Ca2IrCu3Ga4 (space group P-4m2), 193Ir Mössbauer spectrum; r²SCAN; iridium quadrupole splitting Δ -0.77 mm/s; electric field gradient (EFG) Vzz at iridium nuclei -4.96 ×10²¹ V/m²; η of the EFG at Ir 0.00
TiRhIr2 (space group P4/mmm); r²SCAN; electric field gradient (EFG) Vzz at iridium nuclei -5.33 ×10²¹ V/m²; η of the EFG at Ir 0.63; magnitude of the Ir quadrupole coupling constant 105 MHz; highest-frequency Ir NQR line 56.0 MHz
LiTlO2 (space group #141); r²SCAN; m_pol (holes) 3.6 m0
ordered In0.5Ga0.5N (space group #26), neutral gallium vacancy (VGa), Ga-rich limit; r²SCAN; formation energy of the unrelaxed defect 8.19 eV
Sc2IrGa6 (space group #65); r²SCAN; electric field gradient (EFG) Vzz at iridium nuclei 12.3 ×10²¹ V/m²; η of the EFG at Ir 0.72
YSc5N6 (space group #12), chromium at the scandium position (CrSc), 4h site at (0, 0.17, 0.5); r2SCAN with HSE06 band edges; triple donor level (+3/+2) above Ev 0.08 eV; double donor level (+2/+1) above Ev 0.14 eV; donor level (+1/0) above Ev 0.16 eV
Ti4NiAu (space group P4/mmm); r²SCAN; antiferromagnetic ordering temperature 40 K; MFA critical temperature Tc 60 K
CoPt3 (space group #44); r²SCAN; electronic density of states at the Fermi level N(EF) 0.98 per eV per atom
Y2Pt2Zn (space group #71); r²SCAN; electric field gradient (EFG) Vzz at platinum nuclei 34.1 ×10²¹ V/m²; η of the EFG at Pt 0.46
Cu2MgSiSe3S (space group Cm); r²SCAN; one-dimensional rms displacement of Cu atoms at 298 K 0.131 Å; one-dimensional rms displacement of Mg atoms at 298 K 0.121 Å; one-dimensional rms displacement of Si atoms at 298 K 0.089 Å; one-dimensional rms displacement of Se atoms at 298 K 0.099 Å; one-dimensional rms displacement of S atoms at 298 K 0.098 Å
MnFeIr4Ga2 (space group P4/mmm); r2SCAN + spin-orbit coupling; orbital contribution to the Mn magnetic moment with spins oriented along the c axis 0.057 μ_B; orbital contribution to the Fe magnetic moment with spins oriented along the c axis 0.093 μ_B; orbital contribution to the Ir magnetic moment with spins oriented along the c axis 0.032 μ_B; Mn orbital moment for magnetization along the a axis 0.059 μ_B; Fe orbital moment for magnetization along the a axis 0.099 μ_B; Ir orbital moment for magnetization along the a axis 0.031 μ_B
CrVI6 (space group #15); r2SCAN + spin-orbit coupling; magnetic anisotropy constant K 0.26 MJ/m³; magnetic anisotropy energy (MAE) 0.23 meV per magnetic atom; μ₀H_K 3.2 T; hardness parameter κ 2.76; upper limit of the energy product 9 kJ/m³